Computed values

α-SnO [P4/nmm], vacancy-N pair (V_Sn–N_O)
functional: HSE06
remark: shallow levels aren't counted
highest stable charge state: -1 e
q_min (most negative stable charge): -3 e

Ra2SrSe3 [P-3m1], F on Se's site, site 2d at 1/3 2/3 0.85, in the growth that favours it most
functional: r2SCAN+rVV10 with HSE06 band edges
defect formation energy with EF halfway between the VBM and CBM: -0.26 eV